First-principles data

Formula  Case  Method  Remark  E_m of interstitial H along [-101] [eV]  E_m of interstitial H along [1-21] [eV]
H diffusion along the coincidence interface of Cu(111) with C-terminated 3C-SiC(-1-1-1)  matched at 13:9 surface cells, rotated by 13.9°, SiC strained by -1.4% and -1.4%  r²SCAN  this method missed its lab check; an idealized interface  0.49  0.49
H diffusion along the coincidence interface of Ir(111) with two sheets of graphene  13:16 surface unit cell match, twist angle 13.9°, graphene strain -0.5% and -0.5%  RPBE+D4  the same calculation in r2SCAN missed its lab check; an idealized interface  0.09  0.09